Simulation summary

According to DFT-PBEsol, BrClCuLi4N (Imm2) (remark: without LO-TO splitting) has a top zone-centre optical mode of 785 cm^-1.
According to DFT (LDA), AsPd2SiSr (I4mm) has a formation energy of -0.8 eV per atom.
According to SevenNet-l3i5 (machine-learned potential), HfO4Si (I-4m2) has a formation energy of -3.1 eV per atom. Measurements on HfO4Si (hafnon (zircon structure), I41/amd) find a formation enthalpy of -2050.6 kJ/mol (298 K, drop solution calorimetry).
According to DFT-PBEsol, Mo2Pb3Sb (Fmm2) (at the lattice parameters of Mo2Sn3Sb) (remark: without LO-TO splitting) has a top zone-centre optical mode of 223 cm^-1.
At the SevenNet-0 (machine-learned potential) level, AsB6N5 (Pmm2) shows a frequency of the lowest Γ-point optical mode (negative values denote imaginary frequencies) of 169.4 cm^-1.
At the MACE-MPA-0 (machine-learned potential) level, Li2Si (R-3m) shows a formation energy of -0.2 eV per atom.
At the optPBE-vdW level, AlP3 (R-3m) (remark: without LO-TO splitting) shows a top zone-centre optical mode of 407 cm^-1.
According to DFT-HSE06, MoRu (Pmmn) has an electronic DOS in a window of about ±0.4 eV centered on the Fermi energy of 0.725 states/eV per atom.
According to DFT-PBEsol, Cu3O (P6322) has a formation energy of -0.1 eV per atom.
At the DFT-r2SCAN level, GeLaRh (P-6m2) shows a ρλ figure of merit for basal-plane transport of 11.58 10⁻¹⁶ Ω m² and a c-axis resistivity–mean free path product of 13.26 10⁻¹⁶ Ω m².
According to r2SCAN+D3(BJ), Fr2RhF5 (P4/mmm) (-2% biaxial strain in the (001) plane) has an average volume per atom of 22 Å3/atom.
At the HSE12s level, Ag2La4O (I4/mmm) (at the lattice parameters of La4Cu2O) shows a theoretical band gap of 0.0 eV.
At the OFR2 level, AgSnSr (Imm2) shows an electronic DOS in a window of about ±0.2 eV centered on the Fermi energy of 0.360 states/eV per atom.
At the r2SCAN+rVV10 level, Cl6RbScZn (P312) shows a formation energy of -2.1 eV per atom.
According to PET-OMat-S (machine-learned potential), AgHg2InSe4 (Cm) has a ΘD (elastic) of 154.3 K.
At the DFT-r2SCAN level, AtBa2CsO6 (R-3) shows a formation energy of -1.8 eV per atom.
At the DFT-HSE06 level, Fe3Mn5N2 (I4/mmm) shows an average volume per atom of 13 Å3/atom.
According to DFT-HSE06, rhombohedral AlBiO3 (+2.4% biaxial strain parallel to (11-20)) has a theoretical band gap of 4.2 eV.
At the DFT-PBEsol level, MoPt2Ni2 (C2/m) shows a ΘD (elastic) of 382.2 K.
According to DFT-r2SCAN, tetragonal Si2Y has a theoretical band gap of 0.0 eV. When Si2Y (phase not stated) is measured, the band gap is 0 eV (metallic, no gap).
According to DFT-PBEsol, Ga2KLiS4 (I-4) has a compression modulus of 33 GPa.
According to PET-OMAD-S (machine-learned potential), Ba2P (Fm-3m) has a compression modulus of 35 GPa.
At the SOGGA level, CdGa3Sc2 (P3m1) shows an average volume per atom of 18 Å3/atom.
At the rMS-RPBEl level, O4VZn2 (C2/m) (remark: doubtful: it includes the strain energy of another functional's geometry) shows a formation energy of -1.6 eV per atom.